First-principles data

rMS-RPBEl gives a RuMnBaP2(100) slab (I-4m2, tetragonal) (7.8 Å film) a magnetic moment per atom of 0.54 μB per atom. DFT (PBEsol) predicts that a neutral Sn vacancy in LaSnSe (I4/mmm) (30-atom cell) has a density of electronic states g(E) within roughly 0.4 eV on either side of the Fermi level of 0.605 states/eV per atom. DFT (PBEsol) gives Fe3CoPtNi5 (Pm) an atomic volume of 11.2 Å^3/atom. PBEsol+DMFT predicts that a CoRuTa(10-10) slab (P63/mmc, hexagonal) (7.3 Å film) has a calculated band-gap energy of 0.00 eV. DFT-LDA gives Co3MoNb3 (P6mm, hexagonal) (remark: doubtful: it includes the strain energy of another functional's geometry) an excess enthalpy over a mechanical mixture of P6/mmm Mo4Co3 and P6/mmm Nb4Co3 of -38.30 meV/atom. DFT (PBEsol) gives a Ni2CoRu3(010) slab (Cm, monoclinic) (6.5 Å film) a density of electronic states g(E) within roughly 0.2 eV on either side of the Fermi level of 1.512 states/eV per atom, a DOS spin polarization near E_F of -9.30 % and a largest on-site spin moment of 1.651 μB. MACE-MPA-0 (machine-learned potential) predicts that AuSrP (P-6m2, hexagonal) (remark: without LO-TO splitting) has a top zone-centre optical mode of 212 cm⁻¹. r2SCAN meta-GGA predicts that Al2Ga4P3Sb3 (P3m1, trigonal) has a lattice parameter a of 4.105 angstrom and a c-axis lattice parameter of 20.18 angstrom. PBEsol+DMFT gives AgCo4Hf (F-43m, cubic) a maximum long-time d-shell magnetic moment in the paramagnetic phase of 0.632 μB and a max. instantaneous d moment of 1.549 μB. r2SCAN+SOC gives rhenium substituting for molybdenum (6-fold site) in Mo3C2Si (P63/mmc, hexagonal) (1 in 24) a density of electronic states g(E) within roughly 0.4 eV on either side of the Fermi level of 0.660 states/eV per atom. DFT (PBEsol) predicts that Pd3RhAs8 (R-3, rhombohedral) has a density of electronic states g(E) within roughly 0.4 eV on either side of the Fermi level of 0.327 states/eV per atom, an isotropic shear modulus μ (Hill approximation) of 47.03 GPa, a Young's modulus (Voigt–Reuss–Hill average) of 126.5 GPa, a C11 of 195.3 GPa, a C12 of 102.4 GPa and a C13 of 110.9 GPa. DFT (PBEsol) gives MoAlNb2 (Fm-3m, cubic) a density of electronic states g(E) within roughly 0.4 eV on either side of the Fermi level of 0.883 states/eV per atom.